Computed values

Formula & Space group & System & Functional & Remark & Energy of substitution [eV] \\
\hline
Zn$_6$S$_5$Te & Cm & Zn-site In (InZn) (site 5 of 6), 1 in every 12 substituted & PET-OMat-S (machine-learned potential) & - & 1.2 \\
HfTaC$_2$ & R$\bar{3}$m & C-site Cl (ClC), 1 in every 14 substituted & DFT-PBEsol & doubtful: it includes the strain energy of another functional's geometry & 2.0 \\
BiSbSeTe$_2$ & R3m & Sb-site Ge (GeSb), 1 in every 7 substituted & rev-vdW-DF2 & doubtful & 0.4 \\
CdZn$_5$STe$_5$ & P3m1 & Cd-site In (InCd), 1 in every 4 substituted & SevenNet-0+D3(BJ) (machine-learned potential) & - & 0.0 \\
MoSi$_3$C$_4$ & P3m1 & C-site P (PC) (site 4 of 4), 1 in every 16 substituted & MACE-MPA-0 (machine-learned potential) & - & 1.8 \\
TiSnS$_4$ & P$\bar{3}$m1 & S-site P (PS) (next to 3 Ti), -0.8% biaxial strain in the (0001) plane, 1/16 doping & PET-OMat-S+D3(BJ) (machine-learned potential) & - & 2.2 \\
ordered Ga$_{0.875}$Al$_{0.125}$As & Pm & As-site N (NAs) (site 1 of 6), 1 in every 16 substituted & DFT-PBEsol & - & 0.8 \\
BN & P$\bar{6}$m2 & N-site C (CN) (site 1 of 2), 1 in every 18 substituted & SevenNet-l3i5 (machine-learned potential) & doubtful: it includes the strain energy of another functional's geometry & 3.9 \\
chalcopyrite CuInSe2 & I-42d & Cd substituting for In, 1 in 8 & DFT-PBEsol & - & 0.2 \\
CaPtSi$_3$ & I4mm & Ca-site Ba (BaCa), 1 in every 5 substituted & DFT (LDA) & doubtful: it includes the strain energy of another functional's geometry & 0.2 \\
AlB$_5$N$_6$ & Cm & N-site Se (SeN) (site 2 of 6), 1 in every 18 substituted & r²SCAN+rVV10 & doubtful: it includes the strain energy of another functional's geometry & 4.8 \\
ZrSnS$_4$ & P2/m & S-site Te (TeS) (next to 1 Sn and 2 Zr), 1 in every 16 substituted & SevenNet-0+D3(BJ) (machine-learned potential) & - & 0.8 \\
Cs$_3$Rb$_3$Cl$_3$IBr$_2$ & Cmm2 & Br-site Te (TeBr), 1 in every 6 substituted & PET-OMat-S (machine-learned potential) & - & 2.8 \\
ordered Sn$_{0.25}$Si$_{0.75}$C & P3m1 & Si-site Ge (GeSi) (site 2 of 3), 1 in every 12 substituted & DFT (LDA) & doubtful: it includes the strain energy of another functional's geometry & 1.3 \\
ordered Ge$_{0.125}$Si$_{0.875}$ & Pm & Ge-site Bi (BiGe), 1 in every 4 substituted & DFT (LDA) & doubtful: it includes the strain energy of another functional's geometry & 1.5 \\
GaAlAsSb & Pmm2 & Ga-site Pb (PbGa), 1 in every 8 substituted & PET-OMat-S (machine-learned potential) & - & 1.1 \\
α-AuSe & - & Se-site Br (BrSe) (site 1 of 2), 1 in every 12 substituted & DFT-r2SCAN & doubtful: it includes the strain energy of another functional's geometry & 0.3 \\
Sc$_2$InAlN$_4$ & P2/m & Sc-site Ti (TiSc) (site 1 of 2), biaxially strained by -0.5% in the ordered crystal's own (001) plane, 1 out of 8 & DFT-r2SCAN & doubtful: it includes the strain energy of another functional's geometry & 1.0 \\
ordered Zn$_{0.25}$Cd$_{0.75}$O & P$\bar{4}$3m & Zn-site Mg (MgZn), 1 in every 4 substituted & DFT-r2SCAN & - & -2.5 \\
MgZnSi$_2$O$_6$ & R3 & Mg-site In (InMg), 1 in every 4 substituted & DFT-PBEsol & - & 5.7 \\
Mo$_3$Si & Fm$\bar{3}$m & Si-site Ga (GaSi), 1 in every 8 substituted & DFT-r2SCAN & - & 0.6 \\
TaWS$_2$Se$_2$ & P3m1 & Ta-site Y (YTa) (next to 3 S and 3 Se), 1 in every 6 substituted & PET-OMat-S (machine-learned potential) & doubtful: it includes the strain energy of another functional's geometry & 0.1 \\
Nb4Se7Te & P3m1 & Sb substituting for Nb (site 4 of 4), 1 in 12 & PET-OMAD-S (machine-learned potential) & doubtful: it includes the strain energy of another functional's geometry & 3.4 \\
CsLi$_2$Cl$_3$ & Cmcm & Li-site Mn (MnLi), 1 in every 8 substituted & revPBE & doubtful: it includes the strain energy of another functional's geometry & 3.8 \\
LiAlPI & R3m & Li-site Zn (ZnLi), 1 in every 7 substituted & DFT (LDA) & - & -0.1 \\
Sc5InN6 & Cmmm & O substituting for N (site 3 of 4), 1 in 12 & MACE-MPA-0 (machine-learned potential) & - & -3.2 \\
Ti$_2$CO$_2$ & I$\bar{4}$m2 & C-site P (PC), 1 in every 5 substituted & DFT (LDA) & doubtful: it includes the strain energy of another functional's geometry & -1.9 \\
MnBi$_2$Se$_2$Te$_2$ & P1 & Se-site As (AsSe) (next to 3 Bi), 1 in every 8 substituted & DFT (LDA) & doubtful: it includes the strain energy of another functional's geometry & 0.8 \\
Zn2TiO4 & P4322 & Bi substituting for Ti, 1 in 4 & DFT-PBEsol & - & 7.2 \\
Li$_2$CoCl$_4$ & Cmmm & Co-site Fe (FeCo), 1 in every 4 substituted & MACE-MPA-0 (machine-learned potential) & - & -0.5 \\
Hg$_2$Zn$_3$S$_2$Se$_3$ & Cm & Hg-site Al (AlHg) (next to 3 S and 1 Se), 1 in every 6 substituted & SevenNet-0 (machine-learned potential) & - & -2.0 \\
GeSe & - & Ge-site Sb (SbGe) in a sheet, 1 in every 16 substituted & revPBE & doubtful: it includes the strain energy of another functional's geometry & 1.0 \\